According to one-shot HSE06 on r²SCAN+rVV10 orbitals and geometries, a free-standing Hf₀.₅Zr₀.₅O₂ slab (parent phase: polar orthorhombic Pca21, orientation: (011), cation layers: 8) (polar axis c, Hf and Zr in alternate planes, 1×2 cell, with 3 × (OH⁻ added on the positive face and H⁺ added on the negative face) per 75 Å² cell) (remark: this method missed its lab check; it may have no barrier to the lower form; sensitive to the arrangement of H; only metastable; the k-mesh can miss a band edge) has an ionisation energy from the bulk band edge (polarisation's positive face) of 7.29 eV and a bulk-referenced ionization potential of the negatively polarized surface of 7.47 eV.
At the r²SCAN+rVV10 level, a freestanding (110)-oriented rutile GeO₂ (P42/mnm) film 4 cation layers thick (2×1 cell, with 1 × (O replaced by 2 Cl) on each face per 36 Å² cell) (remark: not checked against measurements; the k-mesh can miss a band edge) shows an ionisation energy I (mean of top and bottom faces) of 8.10 eV, a χ (mean of both faces) of 5.73 eV and a calculated E_g (counting any surface states) of 2.37 eV.
According to r²SCAN+rVV10, a freestanding (110)-oriented rutile SnO₂ (P42/mnm) film 4 cation layers thick (2×1 cell, with 1 × (O replaced by 2 F) on each face per 43 Å² cell) (remark: not checked against measurements; the k-mesh can miss a band edge) has an ionisation energy I (mean of top and bottom faces) of 8.69 eV, a χ (mean of both faces) of 7.05 eV and a calculated E_g (counting any surface states) of 1.64 eV.
At the one-shot HSE06 on r²SCAN+rVV10 orbitals and geometries level, an unsupported GaN(110) film (NaCl structure, Fm-3m, 10 cation layers) (2×2 cell, with 5 H2O taken up on each face per 50 Å² cell) (remark: this method missed its lab check; sensitive to the arrangement of H; the k-mesh can miss a band edge) shows an IE from the bulk valence band edge (two-face mean) of 3.97 eV.
According to one-shot HSE06 on r²SCAN+rVV10 orbitals and geometries, an antipolar Pbca Hf₀.₅Zr₀.₅O₂ (001) slab in vacuum (6 cation layers) (indexed on a 10.0 × 5.2 × 5.1 Å cell, Hf and Zr in alternate planes, bare, doped with 2 Gd for Hf and 1 O vacancy per 53 Å² cell, dopants in the middle layers) (remark: not checked against measurements; the doped film is only metastable; the k-mesh can miss a band edge; 4f levels left out) has an ionisation potential referenced to the higher of the two faces' vacuum levels of 7.81 eV, a depth of the valence band maximum below the lower of the two surface vacuum levels of 7.31 eV, a depth of the conduction band minimum below the higher of the two surface vacuum levels of 2.80 eV, an EA (lower-vacuum-level face) of 2.30 eV and a calculated E_g (counting any surface states) of 5.02 eV.
At the one-shot HSE06 on r²SCAN+rVV10 orbitals and geometries level, an isolated AlN(0001) slab of 7 cation planes built from the P6_3mc wurtzite phase (2×2 cell, with 3 × (OH⁻ added on the positive face and H⁺ added on the negative face), doped with 1 Ga for Al per 33 Å² cell, dopants in the outermost cation layer at the polarization's positive face) (remark: not checked against measurements; sensitive to the arrangement of H; the k-mesh can miss a band edge) shows an ionization potential of the positively poled surface of 5.90 eV, an ionization energy of the negative polar surface of 4.01 eV, an electron affinity of the positive polar surface of 2.71 eV, an E_ea (negatively polarised face) of 0.82 eV and a calculated E_g (counting any surface states) of 3.19 eV.
At the one-shot HSE06 on r²SCAN+rVV10 orbitals and geometries level, a freestanding (111) film of cubic-phase CeO₂ (fluorite, space group Fm-3m) with a thickness of 5 cation layers (with 3 HCl taken up on each face per 51 Å² cell) (remark: this method missed its lab check; sensitive to the arrangement of H; the k-mesh can miss a band edge) shows an IE from the bulk valence band edge (two-face mean) of 8.97 eV.
According to HSE06 on r²SCAN+rVV10 geometries, a free-standing (001) film of 6 cation layers cut from tetragonal (P42/nmc) HfO2 (indexed on a 3.6 × 3.6 × 5.2 Å cell, with 1 × (O replaced by 2 Cl) on each face per 25 Å² cell) (remark: this method missed its lab check; it may have no barrier to the lower form; only metastable; the k-mesh can miss a band edge) has an IE from the bulk valence band edge (two-face mean) of 10.00 eV.
At the r²SCAN+rVV10 level, a free-standing (100) film of 6 cation layers cut from β (C2/m) Ga2O3 (indexed on a 12.2 × 3.0 × 5.8 Å cell, 2×1 cell, bare, doped with 1 In for Ga per 35 Å² cell, dopants in the second cation layer) (remark: not checked against measurements; the k-mesh can miss a band edge) shows an ionization energy of the surface near the dopants of 7.18 eV, an ionization potential on the side away from the dopants of 7.35 eV, an E_vac − E_CBM at the surface near the dopants of 4.41 eV, an EA (far face) of 4.58 eV and a calculated E_g (counting any surface states) of 2.77 eV.
According to one-shot HSE06 on r²SCAN+rVV10 orbitals and geometries, a freestanding HfO₂ membrane with (001) faces and 6 cation layers, derived from the monoclinic P21/c polymorph (2×1 cell, bare, doped with 2 Nd for Hf and 1 O vacancy per 53 Å² cell, dopants in the middle layers) (remark: not checked against measurements; the doped film is only metastable; the k-mesh can miss a band edge; 4f levels left out) has an ionisation potential referenced to the higher of the two faces' vacuum levels of 8.20 eV, a depth of the valence band maximum below the lower of the two surface vacuum levels of 7.61 eV, a depth of the conduction band minimum below the higher of the two surface vacuum levels of 3.36 eV, an EA (lower-vacuum-level face) of 2.77 eV and a calculated E_g (counting any surface states) of 4.84 eV.
According to one-shot HSE06 on r²SCAN+rVV10 orbitals and geometries, a free-standing (001) film of 10 cation layers cut from rutile (P42/mnm) TiO2 (2×2 cell, with 4 HF taken up on each face per 84 Å² cell) (remark: this method missed its lab check; sensitive to the arrangement of H; the k-mesh can miss a band edge) has an IE from the bulk valence band edge (two-face mean) of 8.20 eV.
At the r²SCAN+rVV10 level, a free-standing Hf₀.₅Zr₀.₅O₂ slab (parent phase: polar orthorhombic Pca21, orientation: (100), cation layers: 6) (polar axis c, Hf and Zr in alternate planes, 1×2 cell, bare, doped with 1 Ta for Hf and 1 N for O per 51 Å² cell, dopants in the outermost cation layer at the face with the lower vacuum level before doping) (remark: not checked against measurements; the doped film is only metastable; the k-mesh can miss a band edge) shows an IE on the side of the slab with the higher vacuum level before doping of 7.58 eV, a surface ionization energy, face with the lower undoped-film vacuum level of 7.14 eV, an E_A at the face with the higher vacuum level prior to doping of 4.14 eV, a χ at the face whose vacuum level was lower before doping of 3.70 eV and a calculated E_g (counting any surface states) of 3.45 eV.
At the one-shot HSE06 on r²SCAN+rVV10 orbitals and geometries level, a freestanding HfO₂ membrane with (111) faces and 6 cation layers, derived from the monoclinic P21/c polymorph (bare, doped with 2 Al for Hf and 1 O vacancy per 49 Å² cell, dopants in the outermost cation layer) (remark: not checked against measurements; the k-mesh can miss a band edge) shows an ionization energy of the surface near the dopants of 8.09 eV, an ionization potential on the side away from the dopants of 7.85 eV, an E_vac − E_CBM at the surface near the dopants of 2.45 eV, an EA (far face) of 2.20 eV and a calculated E_g (counting any surface states) of 5.64 eV.